First-principles data

- unpassivated a-HfO2 slab without adsorbates, methoxo(methyl)bis(methylcyclopentadienyl)hafnium adsorbed, 1.19 nm² cell, gas at 10 Pa: transition-state theory on optB88-vdW//r2SCAN+rVV10 (remark: not checked against measurements; crowded by its periodic images; one patch of a glass that a learned potential made; the adsorbed molecule has a nearly broken bond) log10 of the fractional coverage of physisorbed or chemisorbed intact molecules in equilibrium with the gas at 250 °C, not counting reactions 0.0
- clean (100) surface of TiN, reaction Mo(CO)6 → Mo(CO)5* + CO* at a full inhibitor layer of benzenethiol (bound by PhSH → C6H5S* + ½ H2; 2.8 per nm²), less one molecule per cell,, 1.78 nm² cell: r2SCAN+rVV10 (remark: not checked against measurements; its electronic state is in doubt; the inhibitors move aside, over an unknown barrier) E_TS − E_IS, with the adsorbed state as initial state (IS) 0.95 eV